Simulation summary

We ran r2SCAN meta-GGA on FePt<sub>3</sub>Cd<sub>2</sub> [P4/mmm] (lattice parameters set to FePt<sub>3</sub>Zn<sub>2</sub> values) and found that its net moment is 0.6 μB/atom.